At the rev-vdW-DF2 level, a (301)-oriented Pt2 Si1 surface (I4/mmm) (outer planes as cut: Pt/Si/Pt/Pt at depths of 0.0/0.3/0.6/1.3 Å, axes: 4.0 × 4.0 × 6.0 Å) (remark: not checked against measurements) shows a surface energy per unit area of 1.72 J m⁻².
According to HSE06 on r²SCAN+rVV10 geometries, w-AlN ((0001) epitaxial film, 0% biaxial strain, polarization reversal of 48 formula units along the lowest path found without constraints) (remark: not checked against measurements) has a ΔE_sw (switching barrier) of 93.0 meV per formula unit.
According to HSE06 on r²SCAN+rVV10 geometries, vacancy-compensated Ca-doped Pca2₁ HfO2, Ca on 3.12% of cation sites and vacancies on 1.56% of O sites ((001) growth plane, 0% biaxial strain, disorder represented by a single quasi-random Hf31CaO63 supercell) (remark: not checked against measurements) has a calculated E_gap (counting any defect levels) of 5.21 eV.
At the DFT-r2SCAN level, an In atom (bonded to 6 O; 3.54 Å from the defect) at interstitial H (charge -1; as H on metal; nearest metals In at 1.9 Å, Zn at 2.0 Å, In at 2.0 Å, Ga at 3.2 Å and In at 3.5 Å) in amorphous oxide with a metal composition of In:Ga:Zn = 4:1:1 (remark: not checked against measurements; a learned potential made the glass; usually not the lowest form at this charge; without the cell's charged background, about 0.2 eV higher per unit of positive charge; with the core hole its sign may differ) shows an In 1s binding energy shift without final-state effects, relative to the In average in the defect-free film of 0.07 eV and an initial-state In 1s core-level shift (CLS) from the same atom's binding energy in the pristine structure of 0.03 eV.
According to PBE0-D3(BJ)/SMD//B3LYP-D4, water attack on Ge(OH)3-Cl with Ge–Cl bond rupture in aqueous media (model with 3 extra explicit waters, reacting associatively in pure water) (remark: this method missed its lab check) has a Gibbs free energy barrier at 25 °C (largest rise from the reactants or any preceding minimum) of 25.1 kJ/mol and a base-10 logarithm of the per-bond Eyring rate (s⁻¹) in neat water at 25 °C of 8.4.
At the RPBE//rev-vdW-DF2 level, the dissociation of adsorbed CHCHCHCHC into adsorbed CHCCHCHC and H on Ni(111) shows an activation barrier relative to the adsorbed reactant of 0.72 eV.
At the RPBE ΔSCF on r²SCAN+rVV10 geometries level, a C atom (bonded to 3 H and O) of intact adsorbed MeOH on Mo(110), with half a layer of O in threefold hollows (2×1) (coverage 0.89 per nm²) (remark: not checked against measurements) shows a core-level C 1s binding-energy shift (relative to C bonded to 3 H and O in gaseous MeOH, after adding the adsorbate-free surface's work function) of -0.84 eV.
According to DFT-r2SCAN, interstitial F at the coherent interface of C54 TiSi2(001) with O-terminated α-quartz SiO2(0001) (most stable interstitial site, one solute atom per 0.59 nm², matched at 1:1 surface cells, rotated by 0.1°, SiO2 strained by -2.9% and -3.4%, with a the shortest axis and c the longest) (remark: not checked against measurements; an idealized interface, with no sites tried inside the SiO2) has an interstitial segregation energy with respect to bulk TiSi2 (negative if segregation is exothermic) of -3.74 eV.